r2SCAN+rVV10 run on PuHgRbSe₃ [Cmcm, orthorhombic] finished: volume per atom = 30.1 Å3/atom
r2SCAN+rVV10 run on C₂H₈B₂F₆LiNO [Cmcm, orthorhombic] finished: me* = 1.10 m_0
r2SCAN+rVV10 run on Ca5Al2Bi6 [Pbam] finished: average Bader volume of Ca = 15.4 Å^3, average Bader volume of Al = 14.9 Å^3, average Bader volume of Bi = 48.3 Å^3
r2SCAN run on Al₂IrV [P4/mmm, tetragonal] finished: ε1 at 633 nm = 0.35, ε″(633 nm) = 34
r2SCAN run on Li3Ce2PaS6 [C2/m] finished: net magnetic moment μ = 0.33 Bohr magnetons per atom
r2SCAN run on Zn₂AuIr [P4/mmm, tetragonal], recoil-free γ-ray resonance absorption by iridium-193 finished: Ir isomer shift relative to Ir metal = -1.38 mm/s
r2SCAN run on Sn₂GaAu₆ [C2/m, monoclinic] finished: 5d orbital population per Au atom (occupied states) = 9.7, occupied Au 5d band center relative to the Fermi level = -4.68 eV, 4s orbital population per Ga atom (occupied states) = 1.4, occupied Ga 4s band center relative to the Fermi level = -6.97 eV, 4p orbital population per Ga atom (occupied states) = 2.4, occupied Ga 4p band center relative to the Fermi level = -4.22 eV
r2SCAN run on In₅AgCa₆ [P2/m, monoclinic] finished: ρλ product along the least favorable axis = 19.1 ×10⁻¹⁶ Ω m²
HSE06 run on CuC₁₀N₂H₆Br₆ [P1̄, triclinic] finished: theoretical energy band gap = 2.78 eV
r2SCAN run on AuRhNiSc [Pmmm, orthorhombic] (remark: metallic, and in good metals electrons carry most of the heat) finished: Pugh ratio (K/G) = 2.17, longitudinal elastic wave velocity (vl) = 4.95 km s⁻¹, sound velocity vT (shear mode) = 2.65 km s⁻¹, average elastic wave velocity vm = 2.96 km s⁻¹, θD = 358 K, theoretical minimum κL = 0.94 W m⁻¹ K⁻¹
r2SCAN + SOC run on IF3 [Pnma] finished: spin splitting ΔEVB = 0.00 meV, k-linear spin-splitting coefficient of the valence band = 0.00 eV Å, SOC-induced conduction-band spin splitting = 0.00 meV, SOC-induced spin-splitting parameter α (conduction band) = 0.00 eV Å
r2SCAN run on MgRhIrGa [F-43m] finished: ε1 at 633 nm = -1.3, ε″(633 nm) = 16